Formula, Symmetry, Method, Result
InSb, Cmcm, DFT (PBEsol), electronic DOS in a window of about ±0.4 eV centered on the Fermi energy 0.380 states/eV per atom; E − E_rocksalt -27.54 meV atom⁻¹
TiMo2Co2Si3, Cmcm, PET-MAD-S 1.6 (machine-learned potential), cell volume per atom 13 A^3/atom